## In2PbGeTe2 in Cm, monoclinic
rVV10 results
minimum optical phonon frequency ω_min at the Γ point (imaginary modes negative): 24.98 cm-1

## NiCu in Pm-3m, cubic
SCAN results
net magnetization: 0.13 Bohr magnetons per atom

## NaIrS2 in R-3m, rhombohedral
LC-ωPBE results
calculated smallest direct gap: 6.191 eV

## tantalum nitride (TaN) in I41md, tetragonal, +0.8% biaxial strain in the (001) plane
HSE06 results
calculated smallest direct gap: 1.332 eV

## CsHF in C2/m, monoclinic, -1.5% uniaxial strain along [100]
HSE06 results
calculated E_gap: 7.26 eV

## TaIrCuAl in F-43m
mBEEF results
calculated E_gap: 0.20 eV

## Cd4ZnSe2Te3 in R3m
PET-OMat-S (machine-learned potential) results
incompressibility: 38 GPa

## AlGaN2 in R3m, rhombohedral, +0.8% biaxial strain in the (0001) plane
SCAN results
calculated smallest direct gap: 2.933 eV

## Cs3Au2I in Immm, orthorhombic
HSE06 results
calculated E_gap: 3.24 eV

## BeCdSSe in R3m, rhombohedral
PET-MAD-S 1.6 (machine-learned potential) results
GH: 25.79 GPa
Young's modulus (Voigt–Reuss–Hill average): 67.86 GPa
c11: 84.70 GPa
c12: 39.52 GPa
c13: 42.30 GPa
c33: 153.5 GPa

## Ba4Zr3PbO12 in Im-3m, cubic, +1.6% uniaxial strain along [111]
PBEsol results
minimum optical phonon frequency ω_min at the Γ point (imaginary modes negative): -39.54 cm-1

## MoCo2NiAl2 in I4mm
PBEsol+SOC results
mean density of states in a window of roughly ±0.4 eV centred on EF: 0.693 states/eV per atom
largest single-site spin moment (m_max): 0.379 Bohr magnetons
largest single-atom μ_orb (magnitude): 0.021 Bohr magnetons